Al₄SnC₂Se in #187 by PET-OMat-S (machine-learned potential) => GH 56.23 GPa, aggregate Young's modulus Y (VRH) 145.9 GPa, C11 262.9 GPa, C12 80.19 GPa, C13 30.69 GPa, C33 274.8 GPa
TiRh₄In₃ in #139 by MACE-MPA-0 (machine-learned potential) (remark: doubtful: it relaxed to a cell whose proportions differ from the given one's by over 8%) => GH 27.07 GPa, aggregate Young's modulus Y (VRH) 75.87 GPa, C11 223.5 GPa, C12 74.22 GPa, C13 139.4 GPa, C33 132.4 GPa
SrCdSSe in #160 by DFT-PBEsol => GH 21.68 GPa, aggregate Young's modulus Y (VRH) 58.04 GPa, C11 90.14 GPa, C12 50.89 GPa, C13 42.91 GPa
KLiMg₃O₄ in #8 by MACE-MPA-0+D3(BJ) (machine-learned potential) => GH 41.55 GPa, aggregate Young's modulus Y (VRH) 104.6 GPa, Poisson's ratio (Voigt–Reuss–Hill average) 0.259, vL (polycrystal) 6.805 km s⁻¹, transverse sound velocity vt of the polycrystalline aggregate 3.883 km s⁻¹, Debye temperature from elastic wave velocities 557.3 K
ordered In₀.₇₅Ga₀.₂₅Te₀.₂₅Se₀.₇₅ in #160 by PET-OMat-S+D3(BJ) (machine-learned potential) => GH 14.68 GPa, aggregate Young's modulus Y (VRH) 37.20 GPa, C11 63.00 GPa, C12 20.94 GPa, C13 12.20 GPa, C33 35.41 GPa
Cu6Hf2TiAs6 in P-31m by PET-MAD-S 1.6 (machine-learned potential) => GH 53.05 GPa, aggregate Young's modulus Y (VRH) 137.4 GPa, C11 196.7 GPa, C12 77.47 GPa, C13 64.96 GPa, C33 199.8 GPa
TiVNbN3 in P3m1 by MACE-MPA-0 (machine-learned potential) => GH 123.8 GPa, aggregate Young's modulus Y (VRH) 321.0 GPa, C11 428.9 GPa, C12 161.8 GPa, C13 212.9 GPa, C33 337.2 GPa
Zr₂Mn in #139 by MACE-MPA-0 (machine-learned potential) => GH 28.66 GPa, aggregate Young's modulus Y (VRH) 78.16 GPa, C11 202.5 GPa, C12 61.51 GPa, C13 72.41 GPa, C33 96.49 GPa
U₂RhMg₈ in #123 by PET-OMat-S (machine-learned potential) => GH 24.30 GPa, aggregate Young's modulus Y (VRH) 61.37 GPa, C11 60.80 GPa, C12 34.67 GPa, C13 33.65 GPa, C33 62.81 GPa
LiCaFeO3 in C2 by rigid-ion Morse (force field) => GH 58.93 GPa, aggregate Young's modulus Y (VRH) 151.3 GPa, highest Gamma-point phonon wavenumber of the calculated cell 747.0 cm⁻¹, Poisson's ratio (Voigt–Reuss–Hill average) 0.284, vL (polycrystal) 7.074 km s⁻¹, transverse sound velocity vt of the polycrystalline aggregate 3.887 km s⁻¹
DyCsSe₂ in #166 by MACE-MPA-0 (machine-learned potential) => GH 21.73 GPa, aggregate Young's modulus Y (VRH) 53.79 GPa, C11 65.72 GPa, C12 18.13 GPa, C13 18.54 GPa, C33 65.72 GPa
HfCrNi₆ in #25 by PET-OMat-S (machine-learned potential) => GH 79.50 GPa, aggregate Young's modulus Y (VRH) 208.2 GPa, highest Gamma-point phonon wavenumber of the calculated cell 281.1 cm⁻¹, Poisson's ratio (Voigt–Reuss–Hill average) 0.310, vL (polycrystal) 5.326 km s⁻¹, transverse sound velocity vt of the polycrystalline aggregate 2.797 km s⁻¹
LiSc₄Co₂ in #166 by PET-OMat-S (machine-learned potential) => GH 18.48 GPa, aggregate Young's modulus Y (VRH) 51.13 GPa, C11 97.74 GPa, C12 51.59 GPa, C13 67.80 GPa, C33 91.24 GPa
HfZrSnO6 in P3m1 by MACE-MPA-0 (machine-learned potential) => GH 94.28 GPa, aggregate Young's modulus Y (VRH) 250.3 GPa, C11 374.6 GPa, C12 156.2 GPa, C13 208.3 GPa, C33 289.0 GPa
YTlSe₂ in #166, keeping the ScTlSe₂ lattice by DFT-r2SCAN => GH 32.75 GPa, aggregate Young's modulus Y (VRH) 84.19 GPa, C11 108.0 GPa, C12 36.31 GPa, C13 47.33 GPa
Ru₂CoPt₄Cu in #123 by DFT-r2SCAN (remark: doubtful) => GH 92.65 GPa, aggregate Young's modulus Y (VRH) 244.4 GPa, C11 297.8 GPa, C12 178.1 GPa, C13 186.2 GPa, C33 334.7 GPa
BaSnBi2 in Cmcm by MACE-MPA-0 (machine-learned potential) => GH 6.81 GPa, aggregate Young's modulus Y (VRH) 19.08 GPa, Poisson's ratio (Voigt–Reuss–Hill average) 0.402, vL (polycrystal) 2.310 km s⁻¹, transverse sound velocity vt of the polycrystalline aggregate 0.936 km s⁻¹, Debye temperature from elastic wave velocities 95.53 K
Na₄WO₅ in #79 by SevenNet-l3i5 (machine-learned potential) => GH 23.27 GPa, aggregate Young's modulus Y (VRH) 58.77 GPa, C11 87.76 GPa, C12 29.10 GPa, C13 37.25 GPa, C33 36.03 GPa
Co6PdNi in Pmm2 by EAM (force field) => GH 59.42 GPa, aggregate Young's modulus Y (VRH) 160.6 GPa, Poisson's ratio (Voigt–Reuss–Hill average) 0.351, vL (polycrystal) 5.296 km s⁻¹, transverse sound velocity vt of the polycrystalline aggregate 2.535 km s⁻¹, Debye temperature from elastic wave velocities 374.5 K
W₃Sn in #223 by MACE-MPA-0 (machine-learned potential) => GH 106.3 GPa, aggregate Young's modulus Y (VRH) 288.3 GPa, C11 552.1 GPa, C12 224.8 GPa, C44 79.09 GPa, Poisson's ratio (Voigt–Reuss–Hill average) 0.356
Co₅CuP in #123 by SevenNet-l3i5 (machine-learned potential) => GH 74.92 GPa, aggregate Young's modulus Y (VRH) 193.0 GPa, C11 214.9 GPa, C12 100.8 GPa, C13 129.6 GPa, C33 221.1 GPa
ordered Cd₀.₂₅Hg₀.₂₅Zn₀.₅Te in #6 by Stillinger-Weber (force field) => GH 18.81 GPa, aggregate Young's modulus Y (VRH) 49.88 GPa, Poisson's ratio (Voigt–Reuss–Hill average) 0.326, vL (polycrystal) 3.378 km s⁻¹, transverse sound velocity vt of the polycrystalline aggregate 1.715 km s⁻¹, Debye temperature from elastic wave velocities 182.2 K
Rh8Ge in I4/mmm by PET-OMat-S (machine-learned potential) => GH 91.65 GPa, aggregate Young's modulus Y (VRH) 242.5 GPa, C11 381.2 GPa, C12 131.2 GPa, C13 176.9 GPa, C33 325.2 GPa
O (oxygen) in #63, relaxed from Cmcm by r2SCAN+D3(BJ) => GH 6.10 GPa, aggregate Young's modulus Y (VRH) 16.22 GPa, Poisson's ratio (Voigt–Reuss–Hill average) 0.330
Co2Al in P63/mmc by MACE-MPA-0 (machine-learned potential) => GH 58.25 GPa, aggregate Young's modulus Y (VRH) 158.4 GPa, C11 314.7 GPa, C12 149.1 GPa, C13 103.2 GPa, C33 357.8 GPa
Cd₂In₂O₅ in #160 by MACE-MPA-0 (machine-learned potential) => GH 26.11 GPa, aggregate Young's modulus Y (VRH) 72.90 GPa, C11 157.9 GPa, C12 118.4 GPa, C13 79.60 GPa, C33 179.4 GPa
MgHf₂C in #160, keeping the MgTi₂C lattice by SevenNet-0 (machine-learned potential) => GH 36.09 GPa, aggregate Young's modulus Y (VRH) 98.44 GPa, C11 213.5 GPa, C12 117.6 GPa, C13 89.39 GPa, C33 125.3 GPa
fluorite-type iron disilicide by MACE-MPA-0 (machine-learned potential) => GH 22.58 GPa, aggregate Young's modulus Y (VRH) 64.41 GPa, structural energy difference relative to the Cmce form 104.0 meV/atom, Poisson's ratio (Voigt–Reuss–Hill average) 0.426, vL (polycrystal) 6.096 km s⁻¹, transverse sound velocity vt of the polycrystalline aggregate 2.183 km s⁻¹ [experiment: FeSi2 (Cmce): Young's modulus 205 GPa]
FeRhO₄ in #44 by MACE-MPA-0 (machine-learned potential) => GH 58.64 GPa, aggregate Young's modulus Y (VRH) 157.6 GPa, Poisson's ratio (Voigt–Reuss–Hill average) 0.344, vL (polycrystal) 6.579 km s⁻¹, transverse sound velocity vt of the polycrystalline aggregate 3.211 km s⁻¹, Debye temperature from elastic wave velocities 485.3 K
ordered Sn₂Te₂.₅S₀.₅ in #12 by PET-MAD-S 1.6 (machine-learned potential) (remark: doubtful: it relaxed to a cell whose proportions differ from the given one's by over 8%) => GH 13.21 GPa, aggregate Young's modulus Y (VRH) 34.23 GPa, Poisson's ratio (Voigt–Reuss–Hill average) 0.296, vL (polycrystal) 2.752 km s⁻¹, transverse sound velocity vt of the polycrystalline aggregate 1.482 km s⁻¹, Debye temperature from elastic wave velocities 155.8 K
ordered Cd₀.₅Hg₀.₂₅Zn₀.₂₅Se in #6 by MACE-MPA-0 (machine-learned potential) => GH 15.09 GPa, aggregate Young's modulus Y (VRH) 40.53 GPa, Poisson's ratio (Voigt–Reuss–Hill average) 0.343, vL (polycrystal) 3.288 km s⁻¹, transverse sound velocity vt of the polycrystalline aggregate 1.607 km s⁻¹, Debye temperature from elastic wave velocities 175.6 K
Mn₃FeCo₄ in #47 by MEAM (force field) => GH 44.39 GPa, aggregate Young's modulus Y (VRH) 123.4 GPa, Poisson's ratio (Voigt–Reuss–Hill average) 0.390, vL (polycrystal) 5.446 km s⁻¹, transverse sound velocity vt of the polycrystalline aggregate 2.316 km s⁻¹, Debye temperature from elastic wave velocities 345.9 K